DFT results

monoclinic Bi3SbS3Te3 (#6) / SevenNet-0+D3(BJ) (machine-learned potential) (remark: without LO-TO splitting) / highest-frequency Γ mode without LO–TO splitting 211 cm^-1
Cd5Hg3S8 (P3m1), -3% biaxial strain in the (0001) plane, other dimensions held / r2SCAN (remark: without LO-TO splitting) / highest-frequency Γ mode without LO–TO splitting 321 cm^-1
tetragonal Cu2InGaS4 (#82), uniaxial [110] strain of +0.75% / HSE06 (remark: without LO-TO splitting) / highest-frequency Γ mode without LO–TO splitting 343 cm^-1
Na2TlInBr4 (P2/m) / LDA (remark: without LO-TO splitting) / highest-frequency Γ mode without LO–TO splitting 162 cm^-1